We ran MACE-MPA-0 (machine-learned potential) on Mg₃Zn₅O₈ (P3m1, No. 156) (12% unlike-species pairs, P3m1 ordering) and found that its formation energy per atom is -2.02 eV atom⁻¹.
We ran DFT-PBE on Ag₂Cu₂Al (R3m, No. 160) (+1.2% [0001] uniaxial strain) and found that its calculated VBM–CBM gap is 0.00 eV.